First-principles data

PdV3O9 (C2/c) was studied in r²SCAN, where its elastic constant (C46) equals 6.3 GPa.